formula	space group	measured	functional	remark	result
trigonal TaMoAs2	P-3m1, no. 164	-	MACE-MPA-0 (machine-learned potential)	-	VRH shear modulus G 101.2 GPa; E_Hill 255.8 GPa; single-crystal elastic constant C11 231.1 GPa; single-crystal elastic constant C12 108.8 GPa; single-crystal elastic constant C13 151.5 GPa; single-crystal elastic constant C33 450.5 GPa
tetragonal Pt6CuNi3Al6	I4mm, no. 107	-	EAM (force field)	doubtful: it relaxed to a cell whose proportions differ from the given one's by over 8%	VRH shear modulus G 53.50 GPa; E_Hill 144.5 GPa; highest Γ-point phonon frequency of the simulation cell 346.9 cm⁻¹; E_mix (ref. Pt3Cu2Al3 and Pt3Ni2Al3, both P4mm) 2.424 meV per atom; polycrystalline Poisson's ratio ν (Hill average) 0.351; vL (polycrystal) 4.511 km s⁻¹
YNiZnSi2	I-4m2	-	MACE-MPA-0 (machine-learned potential)	-	VRH shear modulus G 69.55 GPa; E_Hill 174.0 GPa; single-crystal elastic constant C11 208.7 GPa; single-crystal elastic constant C12 50.58 GPa; single-crystal elastic constant C13 78.50 GPa; single-crystal elastic constant C33 217.7 GPa
tetragonal Hf2TaSi2	P4/mbm, no. 127	-	PET-OMat-S (machine-learned potential)	-	VRH shear modulus G 105.5 GPa; E_Hill 261.1 GPa; single-crystal elastic constant C11 324.0 GPa; single-crystal elastic constant C12 100.1 GPa; single-crystal elastic constant C13 107.2 GPa; single-crystal elastic constant C33 233.0 GPa
hexagonal MgNi6As3P	P-6m2, no. 187	-	MACE-MPA-0 (machine-learned potential)	-	VRH shear modulus G 32.33 GPa; E_Hill 89.97 GPa; single-crystal elastic constant C11 197.3 GPa; single-crystal elastic constant C12 124.7 GPa; single-crystal elastic constant C13 107.5 GPa; single-crystal elastic constant C33 175.8 GPa
monoclinic Hf8ZrTi3N4	C2/m, no. 12	-	PET-MAD-S 1.6 (machine-learned potential)	-	VRH shear modulus G 73.09 GPa; E_Hill 186.8 GPa; highest Γ-point phonon frequency of the simulation cell 599.4 cm⁻¹; E_mix (ref. Hf2TiN and Hf2ZrN, both Immm) 17.71 meV per atom; polycrystalline Poisson's ratio ν (Hill average) 0.278; vL (polycrystal) 4.687 km s⁻¹
rhombohedral Ag3AsO4	R3c, no. 161	-	MACE-MPA-0 (machine-learned potential)	-	VRH shear modulus G 11.34 GPa; E_Hill 31.85 GPa; single-crystal elastic constant C11 66.10 GPa; single-crystal elastic constant C12 44.98 GPa; single-crystal elastic constant C13 51.20 GPa; single-crystal elastic constant C33 77.97 GPa
zircon-type ScAsO4	I41/amd	-	hybrid DFT (HSE06)	-	VRH shear modulus G 75.95 GPa; E_Hill 196.8 GPa; single-crystal elastic constant C11 265.1 GPa; single-crystal elastic constant C12 59.72 GPa; single-crystal elastic constant C13 117.3 GPa; single-crystal elastic constant C33 368.8 GPa
cubic Na2LiCoH6	Fm-3m, no. 225	-	DFT-PBEsol	-	VRH shear modulus G 36.55 GPa; E_Hill 85.82 GPa; single-crystal elastic constant C11 83.94 GPa; single-crystal elastic constant C12 23.84 GPa; single-crystal elastic constant C44 41.66 GPa
monoclinic FeMoCo16	C2/m, no. 12	-	PET-OMat-S (machine-learned potential)	-	VRH shear modulus G 90.43 GPa; E_Hill 231.9 GPa; highest Γ-point phonon frequency of the simulation cell 260.0 cm⁻¹; E_mix (ref. FeCo8 and MoCo8, both I4/mmm) 7.266 meV per atom; polycrystalline Poisson's ratio ν (Hill average) 0.282; vL (polycrystal) 5.726 km s⁻¹
hexagonal TaNbIrAl3	P63mc, no. 186	-	PET-OMat-S (machine-learned potential)	-	VRH shear modulus G 94.97 GPa; E_Hill 239.6 GPa; highest Γ-point phonon frequency of the simulation cell 517.8 cm⁻¹; E_mix (ref. Ta2IrAl3 and Nb2IrAl3, both P63/mmc) 1.481 meV per atom; polycrystalline Poisson's ratio ν (Hill average) 0.262; vL (polycrystal) 5.510 km s⁻¹
triclinic CdZn2HgS3Se	P1, no. 1	-	MACE-MPA-0 (machine-learned potential)	-	VRH shear modulus G 19.23 GPa; E_Hill 51.47 GPa; highest Γ-point phonon frequency of the simulation cell 287.1 cm⁻¹; E_mix (ref. CdZn3S3Se and CdHg3S3Se, both Cm) 12.94 meV per atom; polycrystalline Poisson's ratio ν (Hill average) 0.339; vL (polycrystal) 3.846 km s⁻¹
monoclinic NbV3Cu8	C2/m, no. 12	-	PET-OMat-S (machine-learned potential)	-	VRH shear modulus G 49.75 GPa; E_Hill 135.2 GPa; highest Γ-point phonon frequency of the simulation cell 268.1 cm⁻¹; E_mix (ref. NbCu2 and VCu2, both Immm) -1.088 meV per atom; polycrystalline Poisson's ratio ν (Hill average) 0.359; vL (polycrystal) 5.246 km s⁻¹
cubic ordered K0.25Na0.75H	Pm-3m, no. 221	-	CHGNet 0.3.0 (machine-learned potential)	-	VRH shear modulus G 9.62 GPa; E_Hill 25.81 GPa; E_mix (ref. KH and NaH, both Fm-3m) 32.20 meV per atom; polycrystalline Poisson's ratio ν (Hill average) 0.342; vL (polycrystal) 5.194 km s⁻¹; shear sound speed (polycrystalline) 2.546 km s⁻¹
Fe3Ni4	Immm	-	PET-OMat-S (machine-learned potential)	-	VRH shear modulus G 82.34 GPa; E_Hill 213.9 GPa; polycrystalline Poisson's ratio ν (Hill average) 0.299; vL (polycrystal) 5.795 km s⁻¹; shear sound speed (polycrystalline) 3.102 km s⁻¹; Debye temperature from elastic constants 461.7 K
monoclinic In4Ga4As3Sb5	Cm, no. 8	-	DFT-PBEsol	-	VRH shear modulus G 26.54 GPa; E_Hill 67.86 GPa; polycrystalline Poisson's ratio ν (Hill average) 0.279; Vickers hardness (empirical model) 4.007 GPa
Ag2GeS3	Cc	-	PET-OMAD-S (machine-learned potential)	-	VRH shear modulus G 16.42 GPa; E_Hill 45.16 GPa; highest Γ-point phonon frequency of the simulation cell 399.7 cm⁻¹; polycrystalline Poisson's ratio ν (Hill average) 0.375; vL (polycrystal) 4.078 km s⁻¹; shear sound speed (polycrystalline) 1.821 km s⁻¹
trigonal Ti2SnO6	P-31m, no. 162	-	SevenNet-0 (machine-learned potential)	-	VRH shear modulus G 88.25 GPa; E_Hill 229.6 GPa; single-crystal elastic constant C11 319.3 GPa; single-crystal elastic constant C12 144.9 GPa; single-crystal elastic constant C13 141.2 GPa; single-crystal elastic constant C33 250.9 GPa
tetragonal Co2Pt2Ni3	I4/mmm, no. 139	-	PET-OMat-S (machine-learned potential)	-	VRH shear modulus G 83.03 GPa; E_Hill 220.1 GPa; single-crystal elastic constant C11 368.6 GPa; single-crystal elastic constant C12 114.4 GPa; single-crystal elastic constant C13 173.2 GPa; single-crystal elastic constant C33 246.0 GPa
CdHg4STe4	Imm2	-	DFT-PBEsol	-	VRH shear modulus G 14.54 GPa; E_Hill 39.30 GPa; polycrystalline Poisson's ratio ν (Hill average) 0.352; vL (polycrystal) 2.921 km s⁻¹; shear sound speed (polycrystalline) 1.396 km s⁻¹; Debye temperature from elastic constants 146.6 K
InGa5P2As4	Pm	-	GFN1-xTB (tight binding)	-	VRH shear modulus G 28.62 GPa; E_Hill 74.63 GPa; highest Γ-point phonon frequency of the simulation cell 326.2 cm⁻¹; E_mix (ref. In3PAs2 and Ga3PAs2, both Pm) -95.72 meV per atom; polycrystalline Poisson's ratio ν (Hill average) 0.304; Vickers hardness (empirical model) 4.321 GPa
rock salt CdS	Fm-3m, no. 225	CdS (hexagonal, P63mc): shear modulus 15 GPa (polycrystal, 293 K), Young's modulus 42 GPa (polycrystal, 293 K)	PET-OMat-S (machine-learned potential)	-	VRH shear modulus G 32.75 GPa; E_Hill 84.30 GPa; single-crystal elastic constant C11 109.2 GPa; single-crystal elastic constant C12 44.04 GPa; single-crystal elastic constant C13 44.71 GPa; single-crystal elastic constant C33 108.4 GPa
tetragonal HfZr3W4Ag4	I4mm, no. 107	-	PET-OMat-S (machine-learned potential)	-	VRH shear modulus G 44.23 GPa; E_Hill 119.8 GPa; highest Γ-point phonon frequency of the simulation cell 208.6 cm⁻¹; E_mix (ref. HfWAg and ZrWAg, both P4/nmm) 4.544 meV per atom; polycrystalline Poisson's ratio ν (Hill average) 0.354; vL (polycrystal) 4.011 km s⁻¹
monoclinic CaCdFe2Ge4O12	C2, no. 5	-	PET-OMat-S (machine-learned potential)	-	VRH shear modulus G 36.99 GPa; E_Hill 98.23 GPa; highest Γ-point phonon frequency of the simulation cell 771.2 cm⁻¹; E_mix (ref. CaFeGe2O6 and CdFeGe2O6, both C2/c) 0.958 meV per atom; polycrystalline Poisson's ratio ν (Hill average) 0.328; vL (polycrystal) 5.436 km s⁻¹
monoclinic Ga6PSb5	C2, no. 5	-	PET-OMat-S (machine-learned potential)	-	VRH shear modulus G 30.22 GPa; E_Hill 74.80 GPa; highest Γ-point phonon frequency of the simulation cell 310.5 cm⁻¹; polycrystalline Poisson's ratio ν (Hill average) 0.238; Vickers hardness (empirical model) 4.563 GPa; vL (polycrystal) 4.119 km s⁻¹
cubic SnGe4SiN8	F-43m, no. 216	-	SevenNet-l3i5 (machine-learned potential)	-	VRH shear modulus G 117.3 GPa; E_Hill 299.9 GPa; single-crystal elastic constant C11 325.6 GPa; single-crystal elastic constant C12 175.5 GPa; single-crystal elastic constant C44 158.3 GPa; polycrystalline Poisson's ratio ν (Hill average) 0.278
rhombohedral Pd2Ni5	R-3m, no. 166	-	EAM (force field)	-	VRH shear modulus G 56.59 GPa; E_Hill 150.5 GPa; single-crystal elastic constant C11 242.3 GPa; single-crystal elastic constant C12 109.5 GPa; single-crystal elastic constant C13 91.39 GPa; single-crystal elastic constant C33 254.7 GPa
tetragonal Rb2NiH4	I4/mmm, no. 139	-	DFT-PBEsol	-	VRH shear modulus G 7.13 GPa; E_Hill 18.49 GPa; single-crystal elastic constant C11 21.87 GPa; single-crystal elastic constant C12 10.52 GPa; single-crystal elastic constant C13 10.37 GPa
tetragonal TiTa4Mo5	P4/mmm, no. 123	-	EAM (force field)	-	VRH shear modulus G 86.34 GPa; E_Hill 227.8 GPa; single-crystal elastic constant C11 303.3 GPa; single-crystal elastic constant C12 163.8 GPa; single-crystal elastic constant C13 162.7 GPa; single-crystal elastic constant C33 301.9 GPa
NbPtPd4	Cmmm	-	PET-OMat-S (machine-learned potential)	-	VRH shear modulus G 76.14 GPa; E_Hill 200.2 GPa; polycrystalline Poisson's ratio ν (Hill average) 0.315; vL (polycrystal) 4.724 km s⁻¹; shear sound speed (polycrystalline) 2.458 km s⁻¹; Debye temperature from elastic constants 327.2 K
orthorhombic Cu7PtAu	Imm2, no. 44	-	EAM (force field)	-	VRH shear modulus G 31.53 GPa; E_Hill 85.65 GPa; highest Γ-point phonon frequency of the simulation cell 233.1 cm⁻¹; E_mix (ref. Pt8Au and Cu8Au, both Immm) -45.97 meV per atom; polycrystalline Poisson's ratio ν (Hill average) 0.358; vL (polycrystal) 3.397 km s⁻¹
orthorhombic HRhS2	Pmn21, no. 31	-	MACE-MPA-0+D3(BJ) (machine-learned potential)	-	VRH shear modulus G 21.02 GPa; E_Hill 52.93 GPa; polycrystalline Poisson's ratio ν (Hill average) 0.259